r²SCAN gives La3WO6(BO3) (P63) (at 300 K) a median heat-carrier MFP of 8.6 nm, a thermal-conductivity-weighted median phonon group velocity of 2.4 km s⁻¹ and a κ-weighted median phonon relaxation time of 3.7 ps.